Computed values

a-InGaZnO₄ (cooling rate 3 K/ps), O atom (of a hydroxyl; neighbours Ga at 1.94 Å (which has 6 O), Ga at 2.07 Å (5 O), Zn at 2.50 Å (5 O); H at 0.972 Å; 0.97 Å from the defect) at interstitial H (charge -1; as a hydroxyl; nearest metals Ga at 2.4 Å, Ga at 2.5 Å, Zn at 2.5 Å, Ga at 2.6 Å and In at 2.7 Å) by r²SCAN (remark: not checked against measurements; a learned potential made the glass; metals trap two of the electrons, and in HSE06 such forms are almost never as stable as charge +1; includes a lasting rearrangement of the glass; without the cell's charged background, about 0.2 eV higher per unit of positive charge; with the core hole its sign may differ) → O 1s binding energy shift in the initial-state approximation, relative to the O mean in the pristine film 0.34 eV, initial-state O 1s core-level binding energy shift relative to the same atom in the defect-free structure 0.22 eV